crystal	system	method	calculated HOMO-LUMO gap [eV]
ordered Hf$_{0.6}$Zr$_{0.4}$Se$_{2}$	substitutional Sn impurity at the Zr site ($\mathrm{Sn_{Zr}}$) in a sheet, 1 in 4	LDA	0.096